compound; symmetry; system; theory; remark; photoluminescence linewidth at 0 K for recombination of a valence-band hole with the defect in charge state 0 [eV]
hexagonal GaN; -; defect pair of a N vacancy and an O-on-N substitution, net magnetization 1 μB (q = +1), 0 μB (q = 0); DD-r2SCAN; such values missed their lab check; 0.41
monoclinic HfO2; P21/c; C on O's site next to a vacancy of O, on the O site with 4 Hf neighbours at a mean 2.20 Å and the O site with 3 Hf neighbours at a mean 2.08 Å, net spin 1 μB at charge +1 and 0 μB at charge 0; HSE06; "one charge is never the lowest (negative U); the host also self-traps holes; such values missed their lab check"; 0.48